Simulation summary

| compound | system | functional | remark | N↑ − N↓ in the atom's Voronoi cell [electrons] |
|---|---|---|---|---|
| c-Si | nearest-neighbor v_Si–v_Si pair, charge -1, spin 1/2, about Cs symmetry, nucleus: Si with 3 Si at 2.34 to 2.35 Å, 5.89 Å from the atom with the most spin | r²SCAN on HSE06 geometries | the ground state is unsure; may not be the lowest state of this charge; may be spin-contaminated; not the lowest state that a search found | -0.414 |
| 4H-SiC | Ti_i defect, 4H polytype, charge +2, spin 1, about C3v symmetry, nucleus: Si with 4 C at 1.88 Å, 3.95 Å from the atom with the most spin, mean of 3 alike | DD-PBE0 on HSE06 geometries | - | 0.010 |